{"compound": "fluorite CaF2", "method": "r²SCAN", "net magnetic moment μ [μB per atom]": 0.0}
{"compound": "Mg2Pt3Sn2", "space_group": "R3m", "method": "r²SCAN", "net magnetic moment μ [μB per atom]": 0.0}
{"compound": "ZrTe4", "space_group": "P4/mcc, #124", "method": "r²SCAN", "net magnetic moment μ [μB per atom]": 0.0}
{"compound": "ZrSiO4", "space_group": "I41/amd, #141", "method": "PBE0", "net magnetic moment μ [μB per atom]": 0.0}
{"compound": "AgC6O2N2H5S", "space_group": "P21/c, #14", "method": "r2SCAN+D4", "net magnetic moment μ [μB per atom]": 0.0}
{"compound": "ScIn2S4", "space_group": "R-3m, #166", "method": "r2SCAN+rVV10", "net magnetic moment μ [μB per atom]": 0.0}
{"compound": "WTc2Si", "space_group": "Fm-3m, #225", "method": "r²SCAN", "net magnetic moment μ [μB per atom]": 0.0}
{"compound": "KCdI3", "space_group": "C2/c, #15", "method": "HSE06", "net magnetic moment μ [μB per atom]": 0.0}
{"compound": "Pt3B2", "space_group": "R-3c, #167", "method": "r²SCAN", "net magnetic moment μ [μB per atom]": 0.0}
{"compound": "YNi4In6", "space_group": "I-42m, #121", "method": "r²SCAN", "net magnetic moment μ [μB per atom]": 0.0}
{"compound": "rock-salt RbI", "space_group": "Fm-3m", "method": "r²SCAN", "net magnetic moment μ [μB per atom]": 0.0}
{"compound": "Li3LaSb2", "space_group": "P-3m1, #164", "method": "r²SCAN", "net magnetic moment μ [μB per atom]": 0.0}